NiY2Ge4 [Amm2, orthorhombic] / DFT (r2SCAN) / plasma frequency ω_p: 4.28 eV / square root of the mean-square Fermi velocity: 6.59 ×10⁵ m/s / λ × ρ_0: 18.7 ×10⁻¹⁶ Ω m² / minimum unscreened plasma frequency: 2.93 eV / largest intraband plasma frequency: 4.93 eV / ρ_0λ along the best axis: 14.7 ×10⁻¹⁶ Ω m²
Nb3V4W2 [P-3m1] / DFT (r2SCAN) / plasma frequency ω_p: 4.75 eV / square root of the mean-square Fermi velocity: 3.36 ×10⁵ m/s / λ × ρ_0: 8.22 ×10⁻¹⁶ Ω m² / minimum unscreened plasma frequency: 4.61 eV / largest intraband plasma frequency: 4.82 eV / ρ_0λ along the best axis: 7.70 ×10⁻¹⁶ Ω m²